Within SevenNet-l3i5 (machine-learned potential), the (001) surface of PuSb (space group Fm-3m) (12.3 Å film) is found to have a surface formation energy of 0.19 J m⁻².
the (100) AlFe2Zn surface (space group I-4m2, No. 119) (d_slab = 5.4 Å) was studied in vdW-DF2, where its magnetic moment equals 1.16 Bohr magnetons per atom.
the (100) H2KMnO5P surface (space group Pmn2_1, No. 31) (d_slab = 11.3 Å) was studied in mTASK (remark: not the ground state), where its maximum site-projected spin moment equals 4.694 μB.
Within AM05, CoRh2Ti (space group C2/m, No. 12) is found to have an electronic DOS in a window of about ±0.4 eV centered on the Fermi energy of 1.119 states/eV per atom, an electron spin polarization in an energy window around EF of -5.59 % and a maximum site-projected spin moment of 0.189 μB.